Task: estimate the r2SCAN meta-GGA result for NdGa in Cmcm (no spin).
Answer: density 6.74 g/cm³ and DOS at EF 0.784 per eV per atom

Q: What does r²SCAN+rVV10 give for Sb₆O₁₃ in Cm?
A: The density is 5.62 g/cm³, the energy above the convex hull of competing phases is 54 meV/atom and the cohesive energy is 4.32 eV/atom.